Compound	Symmetry	System	Functional	Remark	Result
α-cristobalite SiO$_{2}$(101) with a single-silanol density of 4.9 nm⁻²	-	band of the Si-O stretch of O bonded to Hf and Si (mixed with the Hf-O stretch of O bonded to Hf and Si; one mode per cell) at the reacting site before the step O-HfCl3* + O → O-HfOCl2* + Cl (earlier: HfCl4 binds at O-H and loses Cl as HCl), 1.6 nm² per periodic cell	rev-vdW-DF2	-	average length of the stretching bonds 1.631 Å
amorphous In-Ga-Zn oxide (In:Ga:Zn = 3:1:1)	-	42 In atoms, defect-free, quenched sample 5	DFT (r2SCAN)	not checked against measurements; a learned potential made the glass	standard deviation of per-atom In 1s binding-energy shifts in the initial-state approximation 0.22 eV; most negative In 1s core-level binding-energy shift from the average (initial-state approximation) -0.60 eV; ΔBE_max(In 1s) (initial-state approximation, referenced to the site average) 0.40 eV
bare Mo(110)	-	one impact of a neutral 25 eV He atom, incident along the normal, aimed at a point 0.1 Å from the highest Mo atom, on a line that passes 0.10 Å from Mo at the top and 1.47 Å from Mo 2.1 Å below the top, slab at 0 K, at the moment of the greatest force on the projectile	RPBE on r2SCAN geometries	not checked against measurements; one trajectory, not a mean	PE vs. resting slab + distant projectile 24.10 eV
Ir/Pt(111) (single adatom, 1.5% biaxial tensile strain)	-	-	RPBE	the same calculation in r2SCAN+rVV10 missed its lab check on metal adatoms; the program warned about an electronic state; functionals disagree on its spin	adatom binding energy relative to the free atom (negative = bound) -4.624 eV
the gas-phase ligand exchange TaH3Cp2 + Al(CH3)3 → TaH3(CH3)Cp + Al(CH3)2Cp	-	-	transition-state theory with Eckart tunneling on PW6B95-D3(BJ)//ωB97X-D3(BJ)	not checked against measurements	log10 of the bimolecular rate constant in cm³/(molecule·s) at 100 °C (high-pressure limit) -36.0; log10 of the bimolecular rate constant in cm³/(molecule·s) at 200 °C (high-pressure limit) -31.7; log10 of the bimolecular rate constant in cm³/(molecule·s) at 300 °C (high-pressure limit) -28.8; log10 of the bimolecular rate constant in cm³/(molecule·s) at 400 °C (high-pressure limit) -26.8
cubic Y$_{2}$O$_{3}$	Ia$\bar{3}$, #206	complex of a Ge atom occupying an Y lattice site and a N atom occupying an O lattice site (GeY–NO), charge +1, spin 1/2, on the Y site with 6 O at a mean 2.28 Å, about C1 symmetry, nucleus: O with 4 Y at 2.25 to 2.32 Å, 3.12 Å from the atom with the most spin	r2SCAN on HSE06 geometries	-	oxygen-17 quadrupole coupling constant (QCC) -0.98 MHz; Voronoi atomic spin population ρ 0.010 electrons
reaction Ni(tmeda)Cl2* → Ni(tmeda)Cl* + Cl* on Al/Ni-terminated NiAl(110) precovered with 5.5 C2H5 per nm²	-	1.64 nm² cell, tmeda: tetramethylethylenediamine	r2SCAN+rVV10//rev-vdW-DF2	the same calculation in rev-vdW-DF2 missed its lab check on clean surfaces' barriers; the layer has a lower arrangement that the search missed; the saddle has no imaginary mode on a rigid slab; the layer rearranges into a higher form than its reference, and a lower one may exist; the search may have missed a lower arrangement of the layer; may be bound too weakly, as this method favours another spin; it binds differently on the clean surface	transition-state destabilisation relative to the clean surface, both energies referenced to the gas (positive = less stable) 0.99 eV
gas-phase reaction MoBr$_{4}$ + HCl → MoBr$_{3}$Cl + HBr	-	-	transition-state theory with Eckart tunneling on ωB97M-V//ωB97X-D3(BJ)	this method missed its lab check on rates; part of the path wasn't followed, so the barrier may be higher	log10 of the bimolecular rate constant in cm³/(molecule·s) at 100 °C (high-pressure limit) -21.1; log10 of the bimolecular rate constant in cm³/(molecule·s) at 200 °C (high-pressure limit) -19.2; log10 of the bimolecular rate constant in cm³/(molecule·s) at 300 °C (high-pressure limit) -17.9; log10 of the bimolecular rate constant in cm³/(molecule·s) at 400 °C (high-pressure limit) -17.0
Ti	P6$_{3}$/mmc, #194	freestanding [2$\bar{1}$$\bar{1}$0]-oriented nanowire, 1.16 nm in diameter,, 18 atoms per unit cell, T = 300 K, transport along the wire axis	DFT (r2SCAN)	not checked against measurements; partly reconstructed from the ideal cut; a lower magnetic state may have been missed; magnetic here, unlike the bulk, perhaps spuriously	ballistic conductance G$_{b}$ 8.44 G₀; ballistic Landauer conductance per cross-sectional area G/A 0.616 ×10¹⁵ S/m²; per-area ballistic conductance ratio (G/A)/(G/A)_bulk 1.01; conductivity relative to bulk at the same constant relaxation time 0.844; G↑/(G↑ + G↓) in the ballistic limit (↑ = majority spin) 51 %
Si vacancy with added H near the interface of pseudomorphic Si0.5Ge0.5 on Si(001)	-	distance from interface 1 into the Si: 3.4 Å	HISS	one site in one model; shallow levels aren't counted	most stable defect charge state with the Fermi energy at the valence-band maximum of Si$_{0.5}$Ge$_{0.5}$ 0.00 e; thermodynamically stable charge state at E$_{F}$ = E$_{CBM}$ in Si$_{0.5}$Ge$_{0.5}$ -2 e
Si0.5Ge0.5(100), with OH on each dimer's Si and H on its Ge, on alternate sides of the row	-	band of the Si-O stretch of OH bonded to Si (mixed with the bend of OH bonded to Si; motion of the slab's own bonds; the higher in wavenumber of 2 such; 2 modes per cell) at the reacting site before the step O-H* + MoO2Cl2 → O-MoO2Cl* + HCl, 1.2 nm² cell	rev-vdW-DF2	not checked against measurements; one random arrangement of the alloy	IR intensity per cell with the field normal to the surface 8.3 km/mol
reaction Si2H6* → SiH3SiH2* + H* on Si-terminated IrSi(011) (axes b < a < c) precovered with 2.5 CH2CHCH2 per nm²	-	slab cell with a surface area of 1.57 nm²	harmonic transition-state theory on optB88-vdW//rev-vdW-DF2	the same calculation in rev-vdW-DF2 missed its lab check on clean surfaces' barriers; it may split as it lands; the saddle has no imaginary mode on a rigid slab; the saddle is mainly another motion than the bond's breaking	log10 k$_{fwd}$ (s⁻¹) at 200 °C 10.0; log10 k$_{fwd}$ (s⁻¹) at 300 °C 10.2; log10 k$_{fwd}$ (s⁻¹) at 400 °C 10.4
baddeleyite (ZrO$_{2}$)	-	complex of a Cl atom occupying an O lattice site and a Sc atom occupying a Zr lattice site (ClO–ScZr), charge +1, spin 1/2, on the O site with 3 Zr at a mean 2.09 Å, about C1 symmetry, nucleus: Cl with 3 O at 2.40 to 2.73 Å, 1 Sc at 2.41 Å and 3 Zr at 2.54 to 3.09 Å, part of the defect, 2.4 Å from the atom with the most spin	hybrid DFT (HSE06)	this charge is never the stable one	Voronoi atomic spin population ρ 0.119 electrons; site-projected net spin of s character (PAW sphere) 0.009 electrons; N$_{p}$↑ − N$_{p}$↓ in the atom's PAW sphere 0.092 electrons; d-orbital spin population in the atom's PAW sphere 0.004 electrons
an O vacancy with added 2 H near the interface of amorphous HfO2 on amorphous SiO2	-	5.5 Å into the amorphous HfO2 from interface 1	HISS	one site in one model; a lower structure may be missing; the passivant doesn't stay bonded at the defect; not checked against measurements	E$_{b}$ relative to 2 free H atoms (positive if bound), E$_{F}$ at the VBM of a-HfO$_{2}$ 12.68 eV; E$_{bind}$(2 H) referenced to free atoms, positive for binding, at E$_{F}$ = midgap of a-HfO$_{2}$ 6.33 eV
non-crystalline Ga-Zn oxide of metal composition Ga:Zn = 1:1	-	Zn atom (neighbours O at 1.95, 1.97, 2.00 and 2.04 Å; nearest metal Ga at 3.04 Å; 2.01 Å from the defect) at an O vacancy (charge +2; the missing O was bonded to 2 Ga and 1 Zn; nearest metals Ga at 1.6 Å, Ga at 2.0 Å, Zn at 2.0 Å, Zn at 3.0 Å and Zn at 3.4 Å)	HSE06 ΔSCF on r2SCAN geometries	not checked against measurements; a learned potential made the glass; includes a lasting rearrangement of the glass; without the cell's charged background, about 0.2 eV higher per unit of positive charge	Zn 2p core-level binding energy shift relative to the Zn average in the defect-free film -0.02 eV
β-Ga2O3	C2/m	N on O's site next to a vacancy of O, on the O site with 4 Ga neighbours at a mean 2.01 Å and the O site with 3 Ga neighbours at a mean 1.87 Å, net spin 0 μB at charge +3 and 1 μB at charge +2	hybrid DFT (HSE06)	the pair isn't bound at some charges	ΔQ in the one-dimensional configuration coordinate diagram (+3/+2) 4.27 amu^½ Å; peak atomic displacement for the +3/+2 charge-state pair 0.59 Å
amorphous Al$_{2}$O$_{3}$ sandwiched between Mo(110) electrodes with 6.2 additional O atoms/nm²	-	Mo atom (bonded to 1 O at 2.08 Å, 1 H at 2.13 Å and 6 Mo at 2.58 to 3.20 Å; bonded to the added H; in the electrode's outer plane) at H on O's site (1.0 Å outside the electrode's outer plane) in a stack	r2SCAN ΔSCF	atoms' shifts narrowly missed their lab check; one small model of the interface; the stack has a lower, rebuilt form	ΔBE (Mo 3d, same atom, with defect minus without) -0.21 eV
amorphous In-Ga-Zn oxide (In:Ga:Zn = 3:1:2)	-	O atom (bonded to 4 In; 3.12 Å from the defect) at an O vacancy holding two H (charge 0; as two H on metals; the missing O was bonded to 4 In; nearest metals In at 2.1 Å, In at 2.2 Å, In at 2.5 Å, In at 2.5 Å and Ga at 3.6 Å)	DFT (r2SCAN)	such values missed their lab check; a learned potential made the glass	¹⁷O quadrupole coupling constant (C_Q) -1.58 MHz; EFG tensor asymmetry 0.52
gas-phase dissociative electron attachment e⁻ + LaCp2Br → LaCpBr⁻ + Cp	-	-	ωB97M-V//ωB97X-D3(BJ)	not checked against measurements; spin-contaminated	0 K thermochemical threshold energy 3.73 eV
Si$_{3}$N$_{4}$	P6$_{3}$/m, #176	cleavage fracture along a (10$\bar{1}$0) sheet of H_i defects, β-Si$_{3}$N$_{4}$ structure, H areal density 9.06 nm⁻² (2 per primitive 2D cell), charge-neutral cell, cleaved at an interlayer spacing of 1.24 Å, both surfaces Si-terminated	DFT (r2SCAN)	not checked against measurements; the guest affects this cut only indirectly	change in the work of rigid separation from the pure host value, per hydrogen atom 0.01 eV; maximum traction under rigid separation 56.5 GPa; change in peak cohesive stress (σ$_{max}$ − σ$_{max}$,pure)/σ$_{max}$,pure 0.0 %
non-crystalline In-Ga oxide of metal composition In:Ga = 1:5	-	O atom (bonded to 1 In and 2 Ga; 3.66 Å from the defect) at interstitial H (charge -1; as a hydroxyl; nearest metals Ga at 2.3 Å, Ga at 2.5 Å, Ga at 2.6 Å, Ga at 2.7 Å and Ga at 2.9 Å)	DFT (r2SCAN)	not checked against measurements; a learned potential made the glass; metals trap two of the electrons, and in HSE06 such forms are almost never as stable as charge +1; includes a lasting rearrangement of the glass; without the cell's charged background, about 0.2 eV higher per unit of positive charge; with the core hole its sign may differ	initial-state chemical shift of the O 1s binding energy from its mean in the defect-free film -0.20 eV; change in the atom's initial-state O 1s binding energy on introducing the defect -0.02 eV
gas-phase dissociation IrH(chd) → IrH + chd	-	chd: 1,3-cyclohexadiene	CCSD(T)//ωB97X-D3(BJ)	not checked against measurements; some of this molecule's thresholds have a large triples correction	BDE at 0 K 3.16 eV
ZrN	Fm$\bar{3}$m, #225	O at a vacancy trap on the Zr sublattice, O adjacent to 3 Zr and 4 N	DFT (r2SCAN)	-	lowest of the three local vibrational mode energies of O (host atoms fixed) 58 meV; second-lowest of the three local vibrational mode energies of O (host atoms fixed) 73 meV; ħω_max of the three O modes (fixed host) 73 meV
non-crystalline Ga-Zn oxide of metal composition Ga:Zn = 1:2	-	O atom (bonded to 2 Ga and 1 Zn at 1.88 to 1.94 Å), pristine, quenched model 4	LAK on r2SCAN geometries	such values missed their lab check; a learned potential made the glass	¹⁷O quadrupole coupling constant (C_Q) 4.99 MHz